Simulation summary

Y5Ga3 (No. 193), (10-12) surface plane by r2SCAN meta-GGA -> specific surface energy 1.07 J m-2
CaZn2(PO4)2 (P-1) by HSE06 hybrid DFT -> computed electronic band gap 5.83 eV